Computed values

rhombohedral AlLaO3 (space group R-3c, rhombohedral), V_{Al}-V_{O} complex, charge -1, atom: Al with 5 O at 1.77 to 1.87 Å, 2.1 Å from the defect | PBEsol ΔSCF on r2SCAN geometries (remark: such values missed their lab check, which had only other elements) | core-level Al 2p binding-energy shift (relative to the perfect crystal) 0.12 eV
dissociation step *CH3OH → *CH3 + *OH on the (110) facet of IrAl terminated by both Al and Ir | optB88-vdW//rev-vdW-DF2 (remark: not checked against measurements) | reaction energy (each species adsorbed separately) -0.56 eV
Cu2SnTe3 (copper tin telluride) (space group Imm2, orthorhombic), after r2SCAN structural relaxation, unit cell with a < c < b | PBEsol + Boltzmann transport with a constant mean free path (remark: not checked against measurements; without dispersion, so weakly bound layers or chains may lie too far apart; it has a gap, or nearly one, in some functional, so may be no metal) | transverse orbital magnetoresistance Δρ/ρ (averaged over three axes, with field times mean free path at 100 T nm) 3.2 % | transverse orbital magnetoresistance Δρ/ρ (averaged over three axes, with field times mean free path at 1000 T nm) 120 % | longitudinal orbital magnetoresistance Δρ/ρ (averaged over three axes, with field times mean free path at 100 T nm) 0.97 % | longitudinal orbital magnetoresistance Δρ/ρ (averaged over three axes, with field times mean free path at 1000 T nm) 13 %
wurtzite AlN (space group P6_3mc, hexagonal), N_{i}, charge -2, spin 1/2, about Cs symmetry, nucleus: Al with 5 N at 1.90 to 1.99 Å, 1.9 Å from the atom with the most spin, mean of 2 alike | r2SCAN on HSE06 geometries (remark: this charge is never the stable one) | quadrupole coupling eQVzz/h of ²⁷Al 6.92 MHz | net spin on the atom (in its Voronoi cell) -0.002 electrons
gas-phase dissociative ionization e⁻ + AlCl3(SMe2) → AlCl3 + Me2S⁺ + 2 e⁻ | B2GP-PLYP-D3(BJ)//ωB97X-D3(BJ) (remark: not checked against measurements) | thermochemical threshold energy at 0 K 9.83 eV
dissociation of gas-phase SiHF⁺ into SiF⁺ and H | ωB97M-V//ωB97X-D3(BJ) (remark: not checked against measurements) | dissociation energy at 0 K 0.90 eV
polar Pca2₁ Hf0.5Zr0.5O2 containing Gd on 12.5% of cation sites together with compensating O-site vacancies on 3.12% of O sites, mechanically free, single Hf14Zr14Gd4O62 SQS, monodomain, long axis as 1, polarization as 3, sign of P taken from the fluorite reference | r2SCAN+rVV10 (remark: not checked against measurements) | elastic constant C44 75 GPa | elastic constant C55 62 GPa | elastic constant C66 99 GPa
gaseous HfCl4(NHMe2)⁻, doublet, anion of: tetrachloro(dimethylamine)hafnium | ωB97X-D3(BJ) | highest Hirshfeld spin population on one Cl atom 0.07 | Hirshfeld spin population on the dimethylamine ligand 0.07
isolated neutral O–Cl atom pair, positive sign corresponds to δ+ on Cl, lowest electronic state obtained | scalar-relativistic r2SCAN | dipole moment (0.35 Å apart) 1.14 D | dipole moment (0.4 Å apart) 0.77 D | dipole moment (0.45 Å apart) -0.24 D | dipole moment (0.5 Å apart) -2.04 D | dipole moment (0.6 Å apart) -2.40 D | dipole moment (0.7 Å apart) -2.67 D
TiSi2 (space group Fddd), Zn migration by the vacancy mechanism, on Si's site, paired with a vacancy of Si, axes a < b < c | r2SCAN (remark: not checked against measurements; activation energies built on it missed their lab check) | migration barrier (within the (001) plane) 0.86 eV | upper bound on the migration barrier (in all three dimensions) 0.91 eV | top of the highest hop in which the guest moves (above the lowest guest-vacancy pair) 0.82 eV
the gas-phase reaction Ag(hfac)(thf) → Ag(hfac) + THF, hfac: hexafluoroacetylacetonato, thf: tetrahydrofuran | ωB97M-V//PBE0-D3(BJ) (remark: not checked against measurements) | bond dissociation enthalpy at 298 K 76.3 kJ/mol | Gibbs energy of reaction at 298 K and 1 bar 28 kJ/mol | Gibbs energy of reaction at 500 K and 1 bar -9 kJ/mol | Gibbs energy of reaction at 700 K and 1 bar -45 kJ/mol
a free-standing (100) film of 6 cation layers cut from rutile (P42/mnm) TiO2, in-plane lattice relaxed, with areas as cut, bare | one-shot HSE06 on r2SCAN+rVV10 orbitals and geometries (remark: this method missed its lab check; the k-mesh can miss a band edge) | ionisation energy (from the bulk band edge, mean of both faces) 8.43 eV